DFT results

Crystal  Space group  Case  Method  Remark  Top optical phonon [cm⁻¹]
AlW2Mo3  No. 123  -  PET-OMat-S (machine-learned potential)  without LO-TO splitting  309
L12 Pd3Fe  No. 221  -  DFT (r2SCAN)  without LO-TO splitting  218
Ta2Si3C4Ge  No. 119  (110)-plane biaxial strain: -1.5%  DFT (r2SCAN)  without LO-TO splitting  748
Pd3In2Ge  P6/mmm  -  DFT (PBEsol)  without LO-TO splitting  271